Crystal & Symmetry & System & Theory & Remark & Result \\
\hline
Si(100)-2×1 saturated with one OH and one H per dimer (OH groups aligned on one side of the row) & - & band of the twist of CH2 bonded to C and N (mixed with the rock of CH3 bonded to C; the lower in wavenumber of 2 such; one mode per cell) at the reacting site after the step O-H* + Hf(NEtMe)4 → O-Hf(NEtMe)3* + HNEtMe, 1.2 nm² supercell & PBEsol & not checked against measurements; the product may have lower forms & integrated IR absorption intensity per cell, polarised along the surface normal 0.0 km/mol \\
OH-terminated SiO$_{2}$(101) (α-cristobalite, single silanols, 4.9 OH nm⁻²) & - & etch step (*O)2Si(OH)2 + HF(g) → (*O)SiF(OH)2 + *OH (HF breaking the Si-O back bond; once the site has reacted with 1 H2O), 1.63 nm² supercell & r²SCAN+rVV10 & - & Si-F distance at the transition state (a bond that the reaction forms) 1.93 Å; O-H distance at the transition state (a bond that the reaction forms) 1.13 Å; fluorine–hydrogen separation in the transition state for the bond that breaks 1.24 Å; silicon–oxygen separation in the transition state for the bond that breaks 1.79 Å; lower limit for the imaginary reaction-coordinate frequency of the activated complex 523 cm^-1 \\
β-silicon nitride & - & carbon-on-nitrogen substitution next to oxygen in an interstitial position, charge +2, spin 1/2, on the N site with 3 Si at a mean 1.73 Å, about C1 symmetry, nucleus: O with 1 C at 1.38 Å and 2 Si at 1.78 to 1.81 Å, part of the defect, 1.38 Å from the atom with the most spin & DD-PBE0 on HSE06 geometries & - & isotropic hyperfine interaction with the oxygen-17 nucleus -6.00 MHz; ¹⁷O axial hyperfine parameter b with A∥ = a + 2b -9.41 MHz; ¹⁷O quadrupole coupling constant 9.30 MHz; integrated spin magnetization in the atom's Voronoi volume 0.048 electrons \\
InGaZnO$_{4}$ (IGZO) & No. 10 & indium vacancy defect, cation-ordered cell, minimum-energy defect configuration for every charge state & DD-r²SCAN & a doubtful state; the supercell may bias an open shell's anisotropy; not checked against measurements & minimum principal component of the elastic dipole tensor for q = 0 (positive = expansive) 0.5 eV; intermediate eigenvalue of the elastic dipole tensor in charge state 0 (positive for lattice expansion) 3.8 eV; P$_{1}$ in the 0 charge state (elastic dipole principal values ordered P$_{1}$ ≥ P$_{2}$ ≥ P$_{3}$, positive for dilatation of the crystal) 13.9 eV \\
MnP-type NiSi(010) / C11b MoSi2(110) junction & - & from bottom to top, interface supercell of 5:8 surface cells, strain no more than 2.4%, close-packed rows 2° off those of the crystal before & r²SCAN + Landauer transport & this method missed its lab check on sharp joins of pure metals; an idealized interface; sensitive to the cell, as the crystal has few channels; a lower structure may exist & Sharvin-corrected specific resistance 14.3 fΩ m²; mean electron reflection coefficient for incidence from the bottom NiSi layer 90.9 %; ⟨R⟩ from the top MoSi$_{2}$ side 54.8 %; Landauer conductance per unit cross-sectional area 0.05090 ×10¹⁵ S/m² \\
gas-phase electron-impact dissociative ionization e + CoH(CO)$_{2}$ → Co(CO)$_{2}$⁺ + H + 2e & - & - & CCSD(T)//ωB97X-D3(BJ) & not checked against measurements & E$_{th}$ (thermochemical, 0 K) 9.14 eV \\
IrH⁻ formation by electron attachment to gas-phase IrH$_{2}$ with loss of a neutral hydrogen atom & - & - & ωB97M-V//ωB97X-D3(BJ) & not checked against measurements & E$_{th}$ (thermochemical, 0 K) 1.89 eV \\
CH$_{3}$CH$_{2}$OH* → CH$_{3}$CHOH* + H* on ethylbenzene-precovered Ru(0001) (1.3 molecules/nm²) & - & 1.59 nm² cell, PhEt: ethylbenzene & RPBE//rev-vdW-DF2 & not checked against measurements & ΔE$_{rxn}$ (species adsorbed separately) 0.15 eV \\
the reaction Mo(acac)2* + O* → Mo(CH3C(O)CHC(CH2)O)(acac)* + OH* on Mo(321) & - & acac: acetylacetonate & RPBE//rev-vdW-DF2 & this method puts whole depositions too far uphill & ΔE$_{rxn}$ (species adsorbed separately) -0.12 eV \\
phi-AgIn2 & I4/mcm & - & r²SCAN + Boltzmann transport & this method missed its lab check & phonon-limited electron mean free path at 295 K along the a axis, calculated as ρλ divided by the phonon-limited resistivity 7.63 nm; phonon-limited electron mean free path at 295 K along the c axis, calculated as ρλ divided by the phonon-limited resistivity 7.04 nm; current-weighted average electronic mean free path in the a direction at 295 K 8.30 nm; λ$_{e}$ along c (current-weighted, T = 295 K) 7.98 nm \\
free-standing (011) slab of polar orthorhombic (Pca21) HfO$_{2}$ with 6 cation layers & - & c as the polar axis, 1×2 slab, 1 O²⁻ removed from the negative side and placed on the positive side in each 74 Å² cell & HSE06 on r²SCAN+rVV10 geometries & this method missed its lab check; the k-mesh can miss a band edge & ionization energy (IE) from the bulk VBM at the face with positive polarization charge 6.97 eV; E$_{vac}$ − E$_{VBM}$(bulk) at the negative polar surface 7.67 eV \\
gas-phase dissociative ionization e⁻ + Ge(OEt)4 → Ge(OEt)3⁺ + OEt + 2 e⁻ & - & - & r²SCAN-D4//ωB97X-D3(BJ) & not checked against measurements; a structure keeps a stray imaginary mode & E$_{th}$ (thermochemical, 0 K) 10.37 eV \\
polar orthorhombic (Pca21) HfO2 with Ba on 6.25% of the cation sites and Mo on 6.25% of the cation sites & - & stress-free, one quasi-random Hf28Ba2Mo2O64 cell & r2SCAN & - & direction-averaged clamped-strain static permittivity 31.1; static relative permittivity ε$_{r}$ along the long axis a at constant strain 22.1; constant-strain static dielectric constant, b-axis component 34.1; static dielectric tensor component ε$_{33}$ at fixed strain, with 3 along the polar axis c 37.2 \\
diffusion of the Cu self-interstitial along the metastable form of the Σ5 (310)[001] symmetric tilt grain boundary in θ-CuAl2 & - & - & r2SCAN & not checked against measurements; metastable, as the host can rebuild around the defect & segregation energy of the defect from the CuAl$_{2}$ lattice interior (negative = trapped at the boundary) -1.27 eV \\
single gas-phase pair of neutral Si atoms & - & lowest state found, E(AB) − E(A) − E(B) & scalar-relativistic PBE0 & not checked against measurements & interatomic potential at 1.5 Å 4.651 eV; interatomic potential at 1.6 Å 1.757 eV; interatomic potential at 1.8 Å -1.552 eV; interatomic potential at 2 Å -2.964 eV \\
ordered Hf$_{0.5}$Zr$_{0.5}$O$_{2}$ & No. 7 & hydrogen in an interstitial position next to hydrogen in an interstitial position, polar orthorhombic phase, Hf and Zr in alternate (001) planes, charge 0, C1 symmetry, local vibrational mode: the highest of 4, mainly a stretch of H-H & RPBE at r²SCAN's lattice & - & wave number within the harmonic approximation 4098 cm^-1 \\
TiAl & P4/mmm & interstitial H, most stable site, H next to 2 Al and 4 Ti & r2SCAN & run without spin, though r2SCAN would give the crystal moments & smallest ħω of the three localized H modes in a rigid host lattice 56 meV; intermediate ħω of the three localized H modes in a rigid host lattice 140 meV; energy of the highest of the three local vibrational modes of H in a frozen host lattice 140 meV \\
amorphous In-Ga-Zn oxide (In:Ga:Zn = 1:3:6) & - & O atom (neighbours Ga at 1.82 Å (which has 4 O), Zn at 2.00 Å (5 O), In at 2.19 Å (5 O); 2.64 Å from the defect) at an O vacancy (charge +1; the missing O was bonded to 1 Ga and 2 Zn; nearest metals Zn at 1.7 Å, Ga at 1.7 Å, Zn at 2.3 Å, Zn at 2.6 Å and Ga at 3.3 Å) & HSE06 on r²SCAN geometries & not checked against measurements; a learned potential made the glass; this form is never the stable one in HSE06 & ¹⁷O isotropic hyperfine coupling constant -28.6 MHz; smallest-magnitude principal value of the ¹⁷O hyperfine tensor -19.9 MHz; principal ¹⁷O hyperfine coupling constant of intermediate magnitude -20.0 MHz; ¹⁷O hyperfine principal value (largest in magnitude) -46.0 MHz \\
single Ir adatom on Ir(111) with a 3:1 Ir:Mo mixed surface layer & - & - & r²SCAN+rVV10 & the added element's arrangement is assumed & d$_{TS}$(ad–Ir), shortest, lowest-barrier hop 2.40 Å; height h at the TS of the most favorable hop, above the top atom of the clean surface 1.92 Å; Bader charge in the transition state (TS) of the easiest hop -0.16 e; absolute Hirshfeld spin moment of the adatom at the saddle point of the easiest hop 1.22 μ_B \\
single phosphorus solute atom on a substitutional site 1.8 Å below the (100) surface of rhodium & - & - & BEEF-vdW on rescaled rev-vdW-DF2 geometries & the same calculation in rev-vdW-DF2 missed its lab check on pure metals; metastable, as the impurity lies lower away from the site & substitutional impurity formation energy (μ_P set by gaseous PH$_{3}$ minus 3/2 H$_{2}$, μ_Rh by bulk solid Rh) -0.67 eV; E$_{seg}$ (vs. equivalent site 3.7 Å deep, negative when this site is preferred) -0.46 eV \\
the reaction WCl5* → WCl4* + Cl* on Si-terminated tetragonal WSi2(112) precovered with 14.5 Si per nm² & - & 1.24 nm² cell & r²SCAN+rVV10//rev-vdW-DF2 & the same calculation in rev-vdW-DF2 missed its lab check on clean surfaces' barriers; the search may have missed a lower arrangement of the layer & activation barrier relative to the adsorbed reactant 0.26 eV; apparent activation energy relative to the gas-phase reactant -2.98 eV; coverage-induced shift of the transition-state energy from its clean-surface value, both relative to the gas phase 0.14 eV \\
amorphous Ga-Zn oxide (Ga:Zn = 2:1) & - & O atom (bonded to 2 Ga and 1 Zn; 3.00 Å from the defect) at interstitial H (charge -1; as a hydroxyl; nearest metals Ga at 2.5 Å, Ga at 2.5 Å, Zn at 2.6 Å, Zn at 2.7 Å and Ga at 3.1 Å) & LAK on r²SCAN geometries & such values missed their lab check; a learned potential made the glass; metals trap two of the electrons, and in HSE06 such forms are almost never as stable as charge +1; includes a lasting rearrangement of the glass & ¹⁷O QCC (C_Q) 4.64 MHz \\
Ge(100)-(2×1) with H-Ge-Ge-H surface dimers (one H per dimer atom) & - & reaction Ge-H* + Ge2H6 → Ge-GeH3* + GeH4, 1.28 nm² surface unit cell & optB88-vdW//r²SCAN+rVV10 & not checked against measurements & ΔE$_{r}$ for forming the adsorbed products from the non-interacting reactants -0.55 eV; overall reaction energy, separated reactants to separated products -0.34 eV; desorption energy E$_{des}$ of the gas-phase product 0.20 eV \\
W (110), bare & - & reaction HfCl4 → HfCl3* + Cl* at a full inhibitor layer of 1-hexyne (bound by BuCCH → C6H9* + ½ H2; 5.4 per nm²), less one molecule per cell,, cell footprint 1.48 nm², gas pressure set to 10 Pa & transition-state theory on rev-vdW-DF2//r²SCAN+rVV10 & not checked against measurements; from a constrained structure, not a true saddle; the top may be a constrained point on the way into the layer; with estimated vibrations & k$_{B}$ T² d ln k/dT for the reaction from the adsorbed state at 250 °C 1.43 eV; log10(k/s⁻¹) from the adsorbed state at 250 °C -1.6; lg(r$_{f}$ / s⁻¹) per site, reverse reaction excluded, T = 250 °C -12.0 \\